compound  space group  case  functional  remark  result
Pd3Ga  P63/mmc  -  HSE06 hybrid DFT  -  average DOS within approximately ±0.4 eV of the Fermi level 0.465 states/eV per atom; elastic stiffness c11 203.0 GPa; elastic stiffness c12 153.5 GPa; elastic stiffness c13 131.6 GPa; elastic stiffness c33 267.1 GPa; elastic stiffness c44 -15.34 GPa
TaB2  P-3m1  -  optB88-vdW  -  average DOS within approximately ±0.4 eV of the Fermi level 0.335 states/eV per atom
TiTaMo2  P4mm  neutral Ti-on-Mo antisite (8-fold site), 32-atom cell  r2SCAN meta-GGA  -  average DOS within approximately ±0.4 eV of the Fermi level 1.034 states/eV per atom
CaCuO2  P4/mmm  Ta substituting for Ca, 1 in 8  SCAN+rVV10  -  average DOS within approximately ±0.4 eV of the Fermi level 0.192 states/eV per atom
hexagonal Co4Cu  P-6m2  Au-for-Cu substitution (AuCu), 25% Au  HSE06 hybrid DFT  doubtful: the cell isn't fully relaxed  average DOS within approximately ±0.4 eV of the Fermi level 0.323 states/eV per atom; electron spin polarization in an energy window around E_F -28.73 %; net spin magnetic moment per cell 31.42 Bohr magnetons; maximum local spin moment 2.193 Bohr magnetons
monoclinic Zr3S2Se3Te  Cm  -  rev-vdW-DF2  -  average DOS within approximately ±0.4 eV of the Fermi level 0.201 states/eV per atom
orthorhombic Hf3Mo2Pd  Cmmm  neutral Mo antisite on the Pd site (MoPd), 24-atom cell  r2SCAN+D3(BJ)-ATM  -  average DOS within approximately ±0.4 eV of the Fermi level 1.043 states/eV per atom
tetragonal MgFeRh4Al2  P4/mmm  neutral Mg antisite on the Al site (MgAl) (site 2 of 2), 32-atom cell  GGA-PBEsol  -  average DOS within approximately ±0.4 eV of the Fermi level 0.362 states/eV per atom; electron spin polarization in an energy window around E_F 15.01 %; net spin magnetic moment per cell 16.84 Bohr magnetons; maximum local spin moment 3.186 Bohr magnetons
tetragonal Y2RuIr3Si4  P-4m2  -  HSE12s  -  average DOS within approximately ±0.4 eV of the Fermi level 0.384 states/eV per atom
monoclinic Hf2FeCo6  C2/m  -  OFR2  -  average DOS within approximately ±0.4 eV of the Fermi level 1.200 states/eV per atom; electron spin polarization in an energy window around E_F -53.12 %; maximum local spin moment 2.255 Bohr magnetons
trigonal Pd2Ge  P31m  -  WC  -  average DOS within approximately ±0.4 eV of the Fermi level 0.253 states/eV per atom
monoclinic Pd2Cu2Sn  C2/m  Zn-for-Pd substitution (ZnPd), 1 in 12  r2SCAN meta-GGA  -  average DOS within approximately ±0.4 eV of the Fermi level 0.330 states/eV per atom
orthorhombic Fe5Sb3As  Imm2  -  HSE06 hybrid DFT  -  average DOS within approximately ±0.4 eV of the Fermi level 0.303 states/eV per atom; electron spin polarization in an energy window around E_F -7.33 %; maximum local spin moment 3.083 Bohr magnetons
monoclinic Sn2Te  P2_1/m  -  r2SCAN+rVV10  -  average DOS within approximately ±0.4 eV of the Fermi level 0.121 states/eV per atom; polycrystalline shear modulus in the Voigt-Reuss-Hill approximation 15.01 GPa; VRH Young's modulus 38.51 GPa; ν_H 0.282
hexagonal Zr4AlC2Sb  P-6m2  -  BEEF-vdW  -  average DOS within approximately ±0.4 eV of the Fermi level 0.426 states/eV per atom
tetragonal TaZn2Ga4  I4/mmm  Tl-for-Ga substitution (TlGa), 1 in 16  HSE06 hybrid DFT  -  average DOS within approximately ±0.4 eV of the Fermi level 0.307 states/eV per atom
tetragonal MgPd2Zn  P4/mmm  -  r2SCAN-L  -  average DOS within approximately ±0.4 eV of the Fermi level 0.289 states/eV per atom
monoclinic PtCuTe4  P2/m  neutral Te vacancy defect (VTe) (next to 1 Cu and 2 Pt), 48-atom cell  HSE06 hybrid DFT  -  average DOS within approximately ±0.4 eV of the Fermi level 0.388 states/eV per atom
orthorhombic La4AlSn3  Pmm2  -  rMS-RPBEl  -  average DOS within approximately ±0.4 eV of the Fermi level 0.827 states/eV per atom
orthorhombic Cr5Al6  Immm  -  r2SCAN-L  not the ground state  average DOS within approximately ±0.4 eV of the Fermi level 0.503 states/eV per atom; electron spin polarization in an energy window around E_F -1.42 %; maximum local spin moment 2.917 Bohr magnetons
Hf2Ir5Pt  Pbam  neutral H interstitial, 32-atom cell  HSE06 hybrid DFT  -  average DOS within approximately ±0.4 eV of the Fermi level 0.312 states/eV per atom
Cu2GeSTe2  Cm  -  r2SCAN meta-GGA  -  average DOS within approximately ±0.4 eV of the Fermi level 0.289 states/eV per atom
hexagonal FeAl6Si2  P-62m  Ge-for-Si substitution (GeSi), 1 in 6  OFR2  -  average DOS within approximately ±0.4 eV of the Fermi level 0.368 states/eV per atom
Zr8C4O3  C2/m  -  GGA-PBEsol  -  average DOS within approximately ±0.4 eV of the Fermi level 0.344 states/eV per atom
tetragonal V5Rh4Pd  P4/mmm  -  r2SCAN meta-GGA  -  average DOS within approximately ±0.4 eV of the Fermi level 1.009 states/eV per atom
hexagonal Hf3C2Sb  P6_3/mmc  neutral C self-interstitial (C_i), 36-atom cell  r2SCAN meta-GGA  -  average DOS within approximately ±0.4 eV of the Fermi level 0.293 states/eV per atom
hexagonal Zr5NiSb3  P6_3/mcm  -  GGA-PBEsol  -  average DOS within approximately ±0.4 eV of the Fermi level 0.663 states/eV per atom
NbCrN  P4/nmm  -  vdW-DF-cx  -  average DOS within approximately ±0.4 eV of the Fermi level 0.389 states/eV per atom
hexagonal YMnC2  P6_3/mmc  -  SCAN+rVV10  -  average DOS within approximately ±0.4 eV of the Fermi level 0.335 states/eV per atom; electron spin polarization in an energy window around E_F 17.25 %; maximum local spin moment 2.802 Bohr magnetons
orthorhombic NbWRuCo5  Pmm2  neutral W antisite on the Ru site (WRu), 32-atom cell  r2SCAN meta-GGA  -  average DOS within approximately ±0.4 eV of the Fermi level 0.777 states/eV per atom
monoclinic YFe2O4  C2/m  neutral Fe self-interstitial (Fe_i), 28-atom cell  GGA-PBEsol  doubtful: the moment doesn't fit the electron count, so bands are partly filled on this k-mesh  average DOS within approximately ±0.4 eV of the Fermi level 0.389 states/eV per atom; electron spin polarization in an energy window around E_F 6.71 %; net spin magnetic moment per cell 2.421 Bohr magnetons; maximum local spin moment 3.457 Bohr magnetons
rhombohedral Y2IrNi3  R-3m  -  LAK  -  average DOS within approximately ±0.4 eV of the Fermi level 0.781 states/eV per atom